Simulation summary

BiSb2S3 (No. 164) was studied in rev-vdW-DF2, where its magnetic moment equals 0.0 μB per atom.
Within DFT (r2SCAN), quartz-type boron arsenate (No. 152) is found to have a magnetic moment of 0.0 μB per atom.